LDA gives Mo2CoNiSi8 (P2/m, no. 10) (under an applied pressure of 12 GPa) a density of states within about 0.4 eV of the Fermi energy of 0.306 states/eV per atom.